{"formula": "Cu3NbTe2S2", "sg": "Cmm2", "xc": "r²SCAN", "average Cu vibrational frequency ωav [1/cm]": 129, "average Nb vibrational frequency ωav [1/cm]": 224, "average Te vibrational frequency ωav [1/cm]": 120, "average S vibrational frequency ωav [1/cm]": 264}